Simulation summary

With r2SCAN, we obtain for an O atom (bonded to 2 In, 1 Ga and 1 Zn; 3.28 Å from the defect) at interstitial H (charge -1; as a hydroxyl; nearest metals Zn at 2.4 Å, Zn at 2.6 Å, In at 2.8 Å, Zn at 3.2 Å and In at 3.3 Å) in low-density a-InGaZnO₄ model with ρ = 5.53 g·cm⁻³ (remark: such values missed their lab check; a learned potential made the glass; metals trap two of the electrons, and in HSE06 such forms are almost never as stable as charge +1) a ¹⁷O quadrupole coupling C_Q (eQV_zz/h) of 3.73 MHz and an electric field gradient asymmetry parameter of 0.18.